DFT results

1. reduced-density amorphous InGaZnO4 (ρ = 5.53 g cm⁻³), H atom (neighbours Ga at 1.60 Å (which has 3 O), In at 2.20 Å (5 O); nearest O at 2.62 and 2.69 Å) at an O vacancy holding two H (charge +2; as one H on metal and a hydroxyl; the missing O was bonded to 1 In and 2 Ga; nearest metals Ga at 1.7 Å, In at 2.2 Å, Ga at 2.5 Å, Zn at 3.0 Å and Ga at 3.5 Å): LAK on r2SCAN geometries (remark: such values missed their lab check, which had only other elements; a learned potential made the glass) ²H quadrupole coupling C_Q (eQV_zz/h) 0.072 MHz, electric-field-gradient (EFG) asymmetry η 0.15
2. a-In–Ga–Zn–O with cation ratio In:Ga:Zn = 1:3:2, H atom (of a hydroxyl; nearest O at 0.970 and 2.72 Å; its O has Ga at 1.89 Å (which has 4 O), Zn at 2.10 Å (4 O)) at interstitial H (charge +1; as a hydroxyl; nearest metals Ga at 2.3 Å, Zn at 2.4 Å, Ga at 3.3 Å, Zn at 3.3 Å and Zn at 3.4 Å): DFT-r2SCAN (remark: such values missed their lab check, which had only other elements; a learned potential made the glass) ²H quadrupole coupling C_Q (eQV_zz/h) 0.291 MHz, electric-field-gradient (EFG) asymmetry η 0.09